Simulation summary

We ran transition-state theory on rev-vdW-DF2//r2SCAN+rVV10 on the reaction MoCl5 → MoCl4* + Cl* at a full inhibitor layer of ethanol (bound by EtOH → C2H5O* + ½ H2; 5.4 per nm²) on pristine Co(0001) (1.47 nm² slab cell, gas phase at 10 Pa) (remark: not checked against measurements; from a constrained structure, not a true saddle; the adsorbed precursor is ionized, so this holds only at about one per cell; the top may be a constrained point on the way into the layer; with estimated vibrations) and found that its log10 of the forward rate constant from the adsorbed state (s⁻¹) at 400 °C is 7.9.